## tetragonal LaSb in P4/mmm, no. 123
LDA results
remark: doubtful
density of states within about 0.2 eV of the Fermi energy: 0.486 states/eV per atom
average Fermi velocity: 3.678 10⁵ m/s

## tetragonal RhSn4 (100) surface in P4/nbm, no. 125, slab thickness = 12.6 Å
LDA results
density of states within about 0.2 eV of the Fermi energy: 0.521 states/eV per atom

## tetragonal ordered CuS0.5Te0.5 (110) surface in I-42d, no. 122, slab thickness = 3.9 Å
r2SCAN results
density of states within about 0.2 eV of the Fermi energy: 0.984 states/eV per atom

## orthorhombic Sc4CP2 (010) surface in Pbam, no. 55, slab thickness = 15.5 Å
r2SCAN+D3(BJ) results
density of states within about 0.2 eV of the Fermi energy: 0.791 states/eV per atom

## tetragonal Fe2Ir3Zn (101) surface in P4/mmm, no. 123, slab thickness = 5.2 Å
PBEsol results
density of states within about 0.2 eV of the Fermi energy: 1.142 states/eV per atom
spin polarisation of the electronic states near the Fermi level: 1.94 %
maximum spin magnetic moment on a single atom: 2.739 Bohr magnetons

## rhombohedral Hf2CSn (11-20) surface in R3m, no. 160, slab thickness = 6.6 Å
r2SCAN results
density of states within about 0.2 eV of the Fermi energy: 0.679 states/eV per atom

## hexagonal Sc3IrRh2Sn3 (10-10) surface in P-62m, no. 189, slab thickness = 6.4 Å
HSE06 results
density of states within about 0.2 eV of the Fermi energy: 0.557 states/eV per atom

## tetragonal ordered Ta0.875Nb0.125 (100) surface in I4/mmm, no. 139, slab thickness = 9.3 Å
r2SCAN+SOC results
remark: doubtful
density of states within about 0.2 eV of the Fermi energy: 1.360 states/eV per atom